Calculated properties

compound	symmetry	system	functional	remark	result
Ca5V3O13	P63/m	-	HSE	-	thermal-conductivity-weighted median phonon mean free path at room temperature from HSE06 BTE calculations 15.1 nm; relative weight of the four-phonon channel in the scattering of phonons that carry heat, from HSE06-based Boltzmann transport at room temperature 16.0 %
NdCrOSe₂	C2/m, monoclinic	-	r²SCAN	-	bulk elastic modulus 100 GPa
DyTaN₂	P6₃/mmc, hexagonal	-	HSE	4f levels left out	calculated energy band gap 0.00 eV
Ti₄Si₂N₇	R3̄m, rhombohedral	-	r²SCAN	-	net magnetization 0.00 μB/atom
Li₃CuS₈	P2₁2₁2, orthorhombic	-	r²SCAN	-	width of the transparency window above the lowest plasmon 0.00 eV; energy width of the hyperbolic regime 0.93 eV; CIELAB chroma C*_ab 17; lightness L* 65; color coordinate a* -11; CIELAB b* 13
β-MnO2	P42/mnm	gap: own, wavelength: 365, period: 100, width: 30, height: 150	r²SCAN+U, with independent particles	-	refractive index n of the film at 365 nm 3.03; film k at 365 nm 2.00
LiSrPbReO6	R3	gap: HSE06, wavelength: 288, period: 116, width: 35, height: 174	r²SCAN with the gap of HSE06, with independent particles	-	refractive index n of the film at 288 nm 2.80; film k at 288 nm 1.77
Mg₂CoB₆	Pmma, orthorhombic	spin-orbit: if heavy	anisotropic Eliashberg theory in r²SCAN	-	anisotropic Migdal–Eliashberg critical temperature T_c (r²SCAN, SOC-corrected where applicable) 0.0 K
LiAgTe6	P1	-	r²SCAN+rVV10	-	net magnetization 0.00 μB/atom
La₈Cu₇O₁₉	P1̄, triclinic	-	r²SCAN+U	-	calculated lowest direct bandgap 1.30 eV
CdZn₂As₂	I4₁/acd, tetragonal	-	r²SCAN+rVV10	-	formation energy from the elements -0.18 eV/atom
GeB₂O₅	C2, monoclinic	-	Slack's formula on r²SCAN's elastic constants	-	κ_lat at room temperature from Slack's equation 21.0 W m-1 K-1
TiAgAu₃	Cm, monoclinic	-	LDA	-	volume per atom 16.0 A^3/atom
SrThAs₂	R3̄m, rhombohedral	temperature: 300, grain: 50	Boltzmann equation in r²SCAN+rVV10	-	orientation-averaged phonon thermal conductivity at room temperature from r²SCAN Boltzmann transport calculations 8.65 W m-1 K-1; smallest eigenvalue of the κ_L tensor at room temperature (r2SCAN-BTE) 6.07 W m-1 K-1; κ_L anisotropy (max/min) at room temperature from the r²SCAN phonon BTE 1.64; ⟨Γ/ω⟩ (phonon BTE, r2SCAN, 300 K) 0.52 %; ratio of coherence conductivity κ_c to total lattice thermal conductivity κ_L at room temperature (BTE with the r2SCAN functional) 0.71 %; average lattice thermal conductivity at room temperature for a grain size of 50 nm (r2SCAN+rVV10) 4.5 W m-1 K-1
Ca₂V₂O₇	C2/m, monoclinic	-	r²SCAN	-	bulk elastic modulus 79 GPa
Ti9Sn4O26	P42/mnm	-	B3LYP	-	calculated energy band gap 3.73 eV
Ac₂CuO₄	P4/nmm, tetragonal	-	r²SCAN+U	-	D_calc 9.04 g/cm^3; formation energy with respect to competing phases 24 meV per atom
BaFe₃PtSb₁₂(022̄1) slab	R3̄, rhombohedral	nonmagnetic calculation	r²SCAN	may be polar	specific surface energy 0.90 J m⁻²
half-Heusler TiNiGe	F-43m	-	HSE06 with spin-orbit coupling where it matters, at 300 K	-	electron density-of-states effective mass (HSE06) 1.79 mₑ
IrBe(101̄2) slab	P6̄m2, hexagonal	-	r²SCAN	-	specific surface energy 2.66 J m⁻²
ordered Mg₀.₅Cd₀.₅P₂	F222, orthorhombic	-	HSE	-	calculated lowest direct bandgap 2.14 eV
Fe₇Sn(321) slab	Im3̄m, cubic	-	r²SCAN	-	specific surface energy 1.96 J m⁻²
Sr3Bi2O	Pbam	-	r²SCAN+rVV10	-	D_calc 6.33 g/cm^3; formation energy with respect to competing phases 73 meV per atom; cohesive energy (E_coh) 3.91 eV/atom; N(E_F) 0.06 per eV per atom
YMgAlB₆(013) slab	Pmma, orthorhombic	-	r²SCAN	-	specific surface energy 2.03 J m⁻²